DFT results

We ran r2SCAN+rVV10 on the etch step (*O)3SiF + Cl2(g) → (*O)2SiClF + *OCl (Cl2 breaking the Si-O back bond) on α-quartz SiO2(10-10) with 7.6 × 10¹⁴ vicinal silanols cm⁻² (1.31 nm² surface cell) (remark: not checked against measurements; the reference surface relaxed to a lower form) and found that its adsorption energy E_ads before reaction (negative = exothermic) is -0.36 eV, its energy change on forming the product from the separated reactants is 2.34 eV and its ΔE_rxn (separated reactants → product, best site found) is 1.63 eV.